First-principles data

HSE06 gives RaSnO₃ [Pm3̄m] (temperature: 300) a c-axis lattice thermal conductivity at room temperature from the Boltzmann transport equation with HSE06 of 9.44 W/m·K.
r2SCAN+rVV10 predicts that the Bi₂Mo₃Te₃(101̄) surface [P2₁/m] has a γ_surf of 0.19 J/m^2.